formula; symmetry; case; method; remark; binding energy of the solute–vacancy pair (positive values mean binding) [eV]
OsAl; #221; vacancy-mediated migration of zirconium, replacing aluminum, with an aluminum-site vacancy as its partner; PBEsol on r2SCAN geometries; "not checked against measurements; in the lowest pair an atom of Os has filled the Al vacancy and left its own site empty"; 0.25
palladium silicide (Pd2Si); #189; vacancy-mediated migration of tin, replacing palladium, with a palladium-site vacancy as its partner; RPBE on r2SCAN geometries; "not checked against measurements; the host rearranges differently round the pair and the lone vacancy"; 0.30